C4H8N2OS (space group P21/c); sX-LDA; calculated smallest direct gap 3.873 eV
cinnabar-type mercury selenide, strained +3.6% in shear between [11$\bar{2}$0] and [1$\bar{1}$00]; evGW@r2SCAN; calculated smallest direct gap 1.729 eV; median optical transition energy 4.516 eV [expt.: unstrained HgSe (F-43m): band gap 0.0 eV (zero-gap material)]